Simulation summary

According to rev-vdW-DF2, Br substituting for S (site 2 of 3) in PdNb2S6 (C2/m) (1 in 18) (remark: doubtful: it includes the strain energy of another functional's geometry) has a substitution energy of 0.20 eV. At the hybrid DFT (HSE06) level, Ti₄FeRh (P4/mmm, no. 123) shows a density of states within about 0.2 eV of the Fermi level of 0.523 states/eV per atom. According to DFT-LDA, MoPt₅Cu₄ (P4/mmm, no. 123) has a density of states within about 0.4 eV of the Fermi level of 0.855 states/eV per atom. At the mTASK level, a free-standing 2D crystal of Mg₂Al₂Se₅ (P3̄m1, no. 164) (1 layer) shows an electron affinity of 1.81 eV.